First-principles data

beryllium-doped AlAs (F-43m) with a dopant concentration of 6.8×10²⁰ atoms/cm³ (3.12% of the aluminum replaced), neutral dopants in a periodic supercell, undoped r2SCAN lattice parameters, without SOC / LAK on r2SCAN geometries (remark: not checked against measurements) / distance of the Fermi level below the top of the valence band when as many holes are added to the undoped host's rigid bands 0.146 eV / electronic density of states at EF from the undoped band structure, held rigid with the same number of valence band holes 6.9e+21 per eV per cm³
rock salt ZnO with S on 8.33% of the anion sites, relaxed lattice, Zn48O44S4 simulation cell / DFT-LDA (remark: the same calculation in r2SCAN+rVV10 missed its lab check) / energy relative to the wurtzite phase 281.6 meV per formula unit